Simulation summary

| crystal | space group | functional | calculated least direct gap [eV] |
|---|---|---|---|
| AuInO$_2$ | P6$_3$/mmc | HSE06 | 2.47 |